DFT results

## OC(O)C(O)O/Cu(111)
optB88-vdW//rev-vdW-DF2 results
remark: the same calculation in rev-vdW-DF2 missed its lab check
ΔEf (vs. H2O(g), CH4(g), H2(g)): 4.26 eV

## nickel at the coincidence-lattice interface of molybdenum (110) with the titanium-terminated (111) face of TiN, Γ = 1/0.98 atoms/nm², 14:13 interface supercell, twisted by 0.8°, TiN lattice strained 0.2% and -2.7%
RPBE results
remark: the same calculation in r2SCAN missed its lab check; an idealized interface, with no sites tried inside the TiN
effect of solute on work of separation, per solute atom, Rice-Wang (positive = cohesion-enhancing, negative = embrittling), TiN-side fracture surface carrying the solute: -0.34 eV

## Si-doped wurtzite AlN with Si on 12.5% of cation sites and charge-compensating vacancies on 4.17% of cation sites, stress-free, Al40Si6N48 SQS supercell, one configuration
DFT (PBEsol) results
static dielectric constant perpendicular to c at fixed strain: 8.48
static dielectric tensor component ε33 at fixed strain: 10.18

## OH* adlayer on HfSi(210) (Si termination, b < c < a), in-plane cell area 1.07 nm²
optB88-vdW//rev-vdW-DF2 results
remark: not checked against measurements; the surface itself rearranges; at best metastable in rev-vdW-DF2
adsorbate formation energy averaged over the layer, 13.1 nm⁻², with chemical potentials set by H2O(g) and H2(g): -1.03 eV
adsorbate formation energy averaged over the layer, 15.0 nm⁻², with chemical potentials set by H2O(g) and H2(g): -1.01 eV